DFT results

| crystal | space group | functional | longitudinal speed of sound in a polycrystal [km/s] | transverse speed of sound in a polycrystal [km/s] | elastic Debye temperature [K] |
|---|---|---|---|---|---|
| cubic CsSnCl3 | Pm-3m | PET-MAD-S 1.6+D3(BJ) (machine-learned potential) | 3.357 | 1.726 | 177.8 |
| CoRuAl2 | Fm-3m | MACE-MPA-0 (machine-learned potential) | 7.231 | 4.201 | 596.2 |